Within PBEsol on r2SCAN+rVV10 geometries, a free-standing (101) slab of tetragonal (P42/nmc) ZrO2 with 6 cation layers (indexed on a 3.6 × 3.6 × 5.2 Å cell, with 2 H2O taken up on each face, doped with 1 Ti for Zr per 45 Å² cell, dopants in the outermost cation layer) (remark: not checked against measurements) is found to have an energy of solution of rutile TiO2 with formation of monoclinic ZrO2 of -0.223 eV per Ti.